Calculated properties

Task: estimate the PBE+D3(BJ) result for cubic Br<sub>3</sub>CaRb [Pm-3m].
Answer: volume 35.9 Å³/atom

Task: estimate the GGA-PBE result for tetragonal GeN<sub>8</sub>Si<sub>4</sub>Zr [I-4] ((001) biaxial strain, ε = +1.6%) (remark: doubtful).
Answer: hole mass (harmonic mean over directions) 2.369 m_e

Q: What does GGA-PBE give for rhombohedral PbSe<sub>2</sub>Sn [R-3m] ((10-10) biaxial strain, ε = -3.6%)?
A: The energy relative to the unstrained cell is 20.17 meV/atom and the mean in-plane stress, positive in tension is -3.151 GPa.

Task: estimate the GGA-PBEsol result for CoNi2Cu [R3m] (-2.4% uniaxial strain along [11-20]).
Answer: net moment 0.69 μB/atom

Q: What does GGA-PBE give for monoclinic AlGa<sub>2</sub>N<sub>6</sub>Sc<sub>3</sub> [Cm] (pressurized to 12 GPa)?
A: The calculated band gap is 1.97 eV.

Task: estimate the MACE-MPA-0 (machine-learned potential) result for half-Heusler MnNiSb [F-43m].
Answer: lowest optical phonon at the zone centre (negative if imaginary) 184.7 cm⁻¹

Task: estimate the WC result for tetragonal O<sub>6</sub>PbSrTi<sub>2</sub> [P4/mmm] (remark: doubtful).
Answer: mean electron mass 0.61 m_e

Task: estimate the PBE+D3(BJ) result for NbSeTe [P-6m2] (P-6m2 order with 30% unlike pairs) (remark: doubtful).
Answer: density of states within about 0.4 eV of the Fermi level 0.821 states/eV per atom